Compound & Space group & Case & Functional & Remark & Result \\
\hline
Cu & Fm-3m & periodically ordered alloy containing 1 Ti_Cu per 16 Cu lattice sites, Cu$_{15}$Ti (neutral, Im-3m), loaded in tension along [110] with the transverse and shear stresses relaxed & DFT (PBEsol) & - & true stress at 8.1% elongation 4.60 GPa; true stress at 8.8% elongation 4.41 GPa; true stress at 10% elongation 3.48 GPa \\
Ru & P6$_{3}$/mmc & periodically ordered alloy containing 1 Ir_Ru per 16 Ru lattice sites, Ru$_{15}$Ir (P-6m2), uncharged cell, stretched in the [0001] direction with all other strains free to relax & DFT (PBEsol) & - & true stress at 1% elongation 6.00 GPa; true stress at 2.5% elongation 14.4 GPa; true stress at 5% elongation 27.2 GPa; true stress at 7.5% elongation 37.9 GPa; true stress at 10% elongation 46.0 GPa; true stress at 10.3% elongation 45.7 GPa \\
W$_{5}$Si$_{3}$ & I4/mcm & W$_{5}$Si$_{3}$-type phase, stretched in the [001] direction under uniaxial stress conditions & DFT (r2SCAN) & past the first instability in r2SCAN & true stress at 7.5% elongation 18.7 GPa; true stress at 10% elongation 22.6 GPa; true stress at 12.5% elongation 25.1 GPa; true stress at 15% elongation 26.4 GPa; true stress at 17.5% elongation 27.7 GPa; true stress at 20% elongation 28.6 GPa \\
MoP & P-6m2 & WC-type phase, stretched in the [0001] direction under uniaxial stress conditions & DFT (r2SCAN) & past the first instability in r2SCAN & true stress at 32.5% elongation 50.1 GPa; true stress at 35% elongation 51.5 GPa; true stress at 37.5% elongation 51.6 GPa; true stress at 40% elongation 51.4 GPa; true stress at 42.5% elongation 49.5 GPa \\
TaN & P-62m & ε structure, uniaxial tensile stress in the [0001] direction & DFT (r2SCAN) & past the first instability in r2SCAN & true stress at 35% elongation 79.1 GPa; true stress at 37.5% elongation 78.4 GPa; true stress at 40% elongation 77.1 GPa \\
AlP & F-43m & [100] tensile deformation with full transverse and shear relaxation & DFT (r2SCAN) & - & true stress at 15% elongation 17.3 GPa; true stress at 17.5% elongation 20.4 GPa; true stress at 20% elongation 23.4 GPa; true stress at 22.5% elongation 26.1 GPa; true stress at 25% elongation 28.7 GPa; true stress at 27.5% elongation 30.9 GPa \\
Ag$_{3}$Sn & Pmmn & D0a, axes ordered b < c < a, [001] tension with all other stress components relaxed to zero & DFT (r2SCAN) & - & true stress at 1% elongation 0.62 GPa; true stress at 2.5% elongation 1.46 GPa; true stress at 5% elongation 2.63 GPa; true stress at 7.5% elongation 3.32 GPa; true stress at 10% elongation 3.99 GPa; true stress at 12.5% elongation 4.64 GPa \\
CoAl & Pm-3m & under a constant hydrostatic pressure of 4 GPa, in tension along [111], other stresses relaxed, stress and strain counted from the hydrostatic state & RPBE & - & true stress at 1% elongation 3.31 GPa; true stress at 2.5% elongation 7.73 GPa; true stress at 5% elongation 13.7 GPa; true stress at 7.5% elongation 18.4 GPa; true stress at 10% elongation 22.0 GPa; true stress at 12.5% elongation 24.5 GPa \\
Mo & Im-3m & periodically ordered alloy containing 1 Mg_Mo per 16 Mo lattice sites, neutral Mo$_{15}$Mg supercell, space group Pm-3m, uniaxial tension along [100], transverse stresses relaxed & RPBE & - & true stress at 1% elongation 3.07 GPa; true stress at 2.5% elongation 7.30 GPa; true stress at 5% elongation 13.4 GPa; true stress at 7.5% elongation 18.1 GPa; true stress at 10% elongation 21.6 GPa; true stress at 12.5% elongation 23.1 GPa \\
Ni & Fm-3m & [100] tensile deformation with full transverse and shear relaxation & RPBE & - & true stress at 1% elongation 1.56 GPa; true stress at 2.5% elongation 4.04 GPa; true stress at 5% elongation 8.15 GPa; true stress at 7.5% elongation 12.2 GPa; true stress at 10% elongation 16.1 GPa; true stress at 12.5% elongation 19.4 GPa \\
Ge & Fd-3m & ordered alloy with Zn on 1 of 16 Ge sites, neutral Ge15Zn cell of symmetry F-43m, in tension along [111], other stresses relaxed & DFT (PBEsol) & - & true stress at 15% elongation 12.0 GPa; true stress at 17.5% elongation 12.8 GPa; true stress at 18.8% elongation 13.0 GPa; true stress at 20% elongation 12.9 GPa; true stress at 22.5% elongation 12.8 GPa; true stress at 25% elongation 12.7 GPa \\
BAs & F-43m & relaxed [100] tensile loading at a fixed hydrostatic pressure of 8 GPa, with the pressurized crystal as the stress and strain reference & DFT (PBEsol) & - & true stress at 1% elongation 2.71 GPa; true stress at 2.5% elongation 6.78 GPa; true stress at 5% elongation 13.7 GPa; true stress at 7.5% elongation 20.5 GPa; true stress at 10% elongation 27.2 GPa; true stress at 12.5% elongation 33.6 GPa \\
Co & P6$_{3}$/mmc & [2-1-10] tensile deformation with full transverse and shear relaxation & DFT (PBEsol) & - & true stress at 1% elongation 2.95 GPa; true stress at 2.5% elongation 6.74 GPa; true stress at 5% elongation 11.2 GPa; true stress at 6.2% elongation 12.4 GPa; true stress at 7.5% elongation 13.2 GPa; true stress at 8.1% elongation 13.3 GPa \\
Ga$_{2}$O$_{3}$ & R-3c & α-Al2O3 structure type, tensile axis ∥ [0001], other σ$_{ij}$ = 0 & DFT (r2SCAN) & past the first instability in r2SCAN & true stress at 12.5% elongation 36.9 GPa; true stress at 15% elongation 43.0 GPa; true stress at 17.5% elongation 48.2 GPa; true stress at 20% elongation 49.3 GPa; true stress at 21.2% elongation 49.2 GPa; true stress at 22.5% elongation 44.9 GPa \\
W & Im-3m & periodically ordered alloy containing 1 Ti_W per 16 W lattice sites, neutral W$_{15}$Ti supercell, space group Pm-3m, uniaxial tension along [100], transverse stresses relaxed & DFT (PBEsol) & - & true stress at 1% elongation 4.23 GPa; true stress at 2.5% elongation 10.0 GPa; true stress at 5% elongation 17.8 GPa; true stress at 7.5% elongation 23.6 GPa; true stress at 10% elongation 27.5 GPa; true stress at 12.5% elongation 30.1 GPa \\
GeTe & R3m & polar rhombohedral structure, in uniaxial strain normal to (10-10), lateral lattice held & DFT (r2SCAN) & - & true stress at 4.5% elongation 1.42 GPa; true stress at 6% elongation 1.22 GPa \\